First-principles data

1. monoclinic HfO₂, substitutional F on the O site neighboring an O vacancy (F_{O}–V_{O}), first O site 4-coordinate by Hf, mean 2.20 Å, second O site 3-coordinate by Hf, mean 2.08 Å, spin-only moments 0 μB (charge -1) and 1 μB (charge -2): HISS (remark: a lower electronic state was found; such values missed their lab check) Franck–Condon shift dFC in charge state -1, from the geometry of charge state -2 0.89 eV, HR factor, q = -1, starting at the q = -2 geometry 26, effective vibrational energy ħΩ of the charge -1 state along the -1/-2 configuration coordinate 27 meV, effective vibrational energy ħΩ of the charge -2 state along the -1/-2 configuration coordinate 26 meV